- bare Pt(111), ordered monolayer of the phosphonic acid C12H24F3O3P (R-PO(OH)2 → RPO3H* + ½ H2, R = 12,12,12-trifluorododecyl), 4.28 molecules per nm², 2 per cell: rev-vdW-DF2 (remark: not checked against measurements) reaction energy per molecule (from the uncoated surface and the gas, negative if favourable) -1.76 eV, reaction energy per area (from the uncoated surface and the gas, negative if favourable) -7.6 eV/nm², work function of the uncoated surface 5.99 eV
- hydroxylated rutile SnO2(110), with 4.7 terminal OH and 4.7 bridging OH per nm², ordered monolayer of the silanetriol C8H20O3Si (O-H* + R-Si(OH)3 → O-Si(OH)2R* + H2O, R = octyl), 3.11 molecules per nm², 2 per cell: r2SCAN+rVV10 on rev-vdW-DF2 geometries (remark: not checked against measurements; sensitive to the slab's thickness; the silanes aren't cross-linked) reaction energy per molecule (from the uncoated surface and the gas, negative if favourable) -1.11 eV
- bare m-ZrO<sub>2</sub>(001) surface, ordered monolayer of the phosphonic acid C6H7O3P (R-PO(OH)2 → RPO3H* + H*, R = phenyl, H* on a surface anion), 3.73 molecules per nm², 1 per cell: optB88-vdW on rev-vdW-DF2 geometries (remark: not checked against measurements; the surface may rebuild to a lower form; includes a rearrangement of the surface) reaction energy per molecule (from the uncoated surface and the gas, negative if favourable) -3.77 eV
- bare Al(111), ordered monolayer of the carboxylic acid C11H5F17O2 (R-COOH → RCOO* + ½ H2, R = 1H,1H,2H,2H-perfluorodecyl), 2.9 molecules per nm², 1 per cell: rev-vdW-DF2 (remark: not checked against measurements; a thicker slab binds a little more weakly) reaction energy per molecule (from the uncoated surface and the gas, negative if favourable) -2.43 eV, reaction energy per area (from the uncoated surface and the gas, negative if favourable) -7.1 eV/nm²